According to SevenNet-l3i5 (machine-learned potential), Ca3SeSi2C [Cmmm] (remark: doubtful: the cell and its end members may not have kept one structure) has a mixing energy relative to Ca3SeC3 and Ca3SeSi3 in the Cmmm structure of -60.03 meV/atom.